| Compound | Functional | Remark | Volumetric mass density [g cm⁻³] | Young's modulus (Y) [GPa] | Average cation coordination | Mean bond length ⟨d⟩ [Å] | Formation energy per atom [eV/atom] |
|---|---|---|---|---|---|---|---|
| Ba0.34Zr0.08Te0.58O1.66 glass | r²SCAN+rVV10 | a learned potential made the glass | 5.280 | 37.5 | 5.20 | 2.375 | -1.98 |
| Sc0.5Ta0.33Hf0.17O1.915 glass | r²SCAN+rVV10 | a learned potential made the glass | 6.561 | 124 | 6.01 | 2.069 | -3.51 |